TASK gives a neutral Ta-site vacancy (VTa) (next to 12 Fe, 1 Mg and 3 Ta) in MgTa3Fe8 (P3m1) (supercell size: 36 atoms) a density of electronic states g(E) within roughly 0.4 eV on either side of the Fermi level of 0.555 states/eV per atom, a spin polarization near the Fermi level of -10.80 %, a total spin moment per cell of 45.1 μB and a maximum local spin moment of 2.396 μB.

LAK predicts that a neutral Ir-site vacancy (VIr) (next to 12 Ir) in Ir7In (Fm-3m) (supercell size: 32 atoms) has a density of electronic states g(E) within roughly 0.4 eV on either side of the Fermi level of 0.710 states/eV per atom.

r2SCAN gives substitutional Pb on the In site (PbIn) in AuAg2In (P4/mmm) (1/8 substitution) a density of electronic states g(E) within roughly 0.4 eV on either side of the Fermi level of 0.304 states/eV per atom.

PBEsol predicts that substitutional Y on the Sc site (YSc) in ScNi4As2 (P42/mnm) (1/4 substitution) has a density of electronic states g(E) within roughly 0.4 eV on either side of the Fermi level of 0.725 states/eV per atom.

HISS predicts that substitutional Bi on the Sb site (BiSb) in MgCuSb (Cmc21) (1/8 substitution) has a density of electronic states g(E) within roughly 0.4 eV on either side of the Fermi level of 0.067 states/eV per atom.

HSE06 gives a neutral Zr-site vacancy (VZr) in ordered Hf0.5Zr0.5Cu3 (Pmm2) (supercell size: 32 atoms) a density of electronic states g(E) within roughly 0.4 eV on either side of the Fermi level of 0.391 states/eV per atom.

AM05 predicts that HfTaC2 (P3m1) has a density of electronic states g(E) within roughly 0.4 eV on either side of the Fermi level of 0.249 states/eV per atom.

r²SCAN+SOC predicts that substitutional Re on the W site (ReW) in δ-WN (1/18 substitution) has a density of electronic states g(E) within roughly 0.4 eV on either side of the Fermi level of 0.409 states/eV per atom.

MS0 predicts that La5Au (P4/mmm) has a density of electronic states g(E) within roughly 0.4 eV on either side of the Fermi level of 1.314 states/eV per atom.

r2SCAN gives Sc5Sb4Se (I4/m) a density of electronic states g(E) within roughly 0.4 eV on either side of the Fermi level of 0.325 states/eV per atom.

LDA predicts that a neutral Sn-on-S antisite defect (SnS) (next to 1 Sn and 2 Zr) in SnZr2MoS8 (C2/m) (supercell size: 24 atoms) has a density of electronic states g(E) within roughly 0.4 eV on either side of the Fermi level of 0.301 states/eV per atom.

r²SCAN+SOC predicts that a neutral Pt-on-Cu antisite in Ba3Pt7Cu2 (R-3m) (36-atom cell) has a density of electronic states g(E) within roughly 0.4 eV on either side of the Fermi level of 0.455 states/eV per atom.

HSE06 gives a neutral Ti-site vacancy (VTi) (3-fold site) in Ti3InN2 (P63/mmc) (supercell size: 48 atoms) a density of electronic states g(E) within roughly 0.4 eV on either side of the Fermi level of 0.377 states/eV per atom.

vdW-DF-C09 gives a neutral Pt-site vacancy (VPt) (site 1 of 3) in Pt5Pd3 (R-3m) (supercell size: 32 atoms) a density of electronic states g(E) within roughly 0.4 eV on either side of the Fermi level of 1.605 states/eV per atom.

HSE06 predicts that substitutional Fe on the Mn site (Fe_Mn) in V2MoMn (P4/mmm) (1/8 substitution) has a density of electronic states g(E) within roughly 0.4 eV on either side of the Fermi level of 0.446 states/eV per atom.

BEEF-vdW gives Sr2AuCu3As4 (P-4m2) a density of electronic states g(E) within roughly 0.4 eV on either side of the Fermi level of 0.349 states/eV per atom.

r2SCAN gives CrGeO4 (I41md) a density of electronic states g(E) within roughly 0.4 eV on either side of the Fermi level of 0.158 states/eV per atom, a spin polarization near the Fermi level of 99.09 % and a maximum local spin moment of 1.899 μB.

r²SCAN+rVV10 gives Ta4Ir5 (I4/mmm) a density of electronic states g(E) within roughly 0.4 eV on either side of the Fermi level of 0.589 states/eV per atom.

r²SCAN+rVV10 gives substitutional Pb on the Ru site (PbRu) (site 2 of 2) in Ru2Si (Pnma) (1/16 substitution) a density of electronic states g(E) within roughly 0.4 eV on either side of the Fermi level of 0.679 states/eV per atom.

HSEsol predicts that Ti3IrRh2 (P4/mmm) has a density of electronic states g(E) within roughly 0.4 eV on either side of the Fermi level of 0.714 states/eV per atom.

r²SCAN+SOC predicts that a neutral Rh-site vacancy (VRh) (site 1 of 3) in Sr2Rh4Sn3Sb (P-4m2) (supercell size: 30 atoms) has a density of electronic states g(E) within roughly 0.4 eV on either side of the Fermi level of 0.511 states/eV per atom.

r2SCAN gives a neutral Zr-on-Fe antisite in C15 ZrFe2 (Fd-3m) (24-atom cell) a density of electronic states g(E) within roughly 0.4 eV on either side of the Fermi level of 0.631 states/eV per atom, a spin polarization near the Fermi level of 2.34 %, a total spin moment per cell of 26 μB and a maximum local spin moment of 2.448 μB.

r²SCAN-L predicts that a neutral Pd-on-Cu antisite defect (PdCu) in PdCuAsO (P4/nmm) (supercell size: 32 atoms) has a density of electronic states g(E) within roughly 0.4 eV on either side of the Fermi level of 0.575 states/eV per atom.

r²SCAN+rVV10 predicts that a neutral Pd-site vacancy (VPd) (next to 2 Fe and 10 Pd) in FePd7 (Fm-3m) (supercell size: 32 atoms) has a density of electronic states g(E) within roughly 0.4 eV on either side of the Fermi level of 0.971 states/eV per atom, a spin polarization near the Fermi level of -46.32 %, a total spin moment per cell of 23.96 μB and a maximum local spin moment of 3.639 μB.

HSE06 predicts that YTiCu6 (Pmm2) has a density of electronic states g(E) within roughly 0.4 eV on either side of the Fermi level of 0.440 states/eV per atom.

r2SCAN gives W substituting for Zr (site 1 of 2) in HfZr2TiN4 (P4mm) (1 in 8) a density of electronic states g(E) within roughly 0.4 eV on either side of the Fermi level of 0.360 states/eV per atom.

OFR2 gives TaW3S2Se6 (P3m1) a density of electronic states g(E) within roughly 0.4 eV on either side of the Fermi level of 0.201 states/eV per atom.

LDA predicts that Cd substituting for Pd (next to 4 Hf and 8 Pd) in ScHfPd6 (P4/mmm) (1 in 24) (remark: doubtful: the average over energy may be far from the value at the Fermi level itself, and can even change the other way) has a density of electronic states g(E) within roughly 0.4 eV on either side of the Fermi level of 0.164 states/eV per atom.

rVV10 gives substitutional Na on the Nb site (NaNb) (site 1 of 2) in triclinic NbS3 (1/8 substitution) a density of electronic states g(E) within roughly 0.4 eV on either side of the Fermi level of 0.270 states/eV per atom.

HSE06 predicts that a neutral Y vacancy in YAuSi (P63mc) (24-atom cell) has a density of electronic states g(E) within roughly 0.4 eV on either side of the Fermi level of 0.335 states/eV per atom.

optB86b-vdW predicts that substitutional Bi on the Au site (BiAu) (6-fold site) in Ni3Au3Te8 (R-3m) (1/6 substitution) has a density of electronic states g(E) within roughly 0.4 eV on either side of the Fermi level of 0.632 states/eV per atom.

HSE06 gives Ni substituting for Pt (11-fold site) in Pt2Si (P-62m) (16.7% Ni) a density of electronic states g(E) within roughly 0.4 eV on either side of the Fermi level of 0.161 states/eV per atom.